Calculated properties

vdW-DF2 run on Mg₅CdTe₂SSe₃ (Pmm2) (remark: doubtful: the cell and its end members may not have kept one structure) finished: energy of mixing from Mg5CdS3Se3 and Mg5CdTe3Se3 in the Pmm2 structure = 16.10 meV/atom
revTPSS run on Mg₅CdTeS₂Se₃ (Pmm2) (remark: doubtful: it includes the strain energy of another functional's geometry) finished: energy of mixing from Mg5CdS3Se3 and Mg5CdTe3Se3 in the Pmm2 structure = 22.39 meV/atom